Simulation summary

Br5 Ca1 K2 Na1 [No. 36] by r²SCAN+rVV10 => mean net atomic charge of K from Bader analysis 0.85 e, mean net atomic charge of Na from Bader analysis 0.86 e, mean net atomic charge of Ca from Bader analysis 1.57 e, mean net atomic charge of Br from Bader analysis -0.83 e
K3LiPu2O6 [C2/m] by r2SCAN => electron effective mass mn* (density of states) 16 m₀, effective conduction band density of states (300 K) 1.5e+21 cm⁻³, energy offset of the next same-spin conduction band 0.06 eV, effective mass of holes 38 m₀, density of states effective mass of holes 33 m₀, valence-band effective DOS at 300 K 4.7e+21 cm⁻³
HfTi3Al2 [P-3m1] by r2SCAN => density of states at the Fermi level with spin-orbit coupling 0.94 per eV per atom, E_coh (SOC) 4.86 eV atom⁻¹
Mg2In2S5 [R3m] by r²SCAN+rVV10 => hole eff. mass (ab plane) 1.8 m₀, mh* (∥ c) 10 m₀
Bi3 Eu5 [No. 193] by r²SCAN+rVV10 => ε′(633 nm) 11, optical dielectric constant (imaginary part, 633 nm) 8.9
ThNH [F-43m] by r2SCAN => mean net atomic charge of Th from Bader analysis 2.43 e, mean net atomic charge of N from Bader analysis -1.77 e, mean net atomic charge of H from Bader analysis -0.65 e
Ba4HfN4 [P-1] by r2SCAN => energy above the ground-state hull 17 meV/atom, cohesion energy 4.78 eV atom⁻¹, D_calc 6.47 g/cm^3, heat of formation with spin-orbit effects included -1.038 eV atom⁻¹
Au2 Cu3 Zn3 [No. 47] by r2SCAN (remark: metallic, and in good metals electrons carry most of the heat) => Pugh ratio (K/G) 3.71, longitudinal speed of sound 4.05 km s⁻¹, vt 1.80 km s⁻¹, average sound velocity 2.03 km s⁻¹, Debye temp. 252 K, minimum lattice thermal conductivity 0.74 W/mK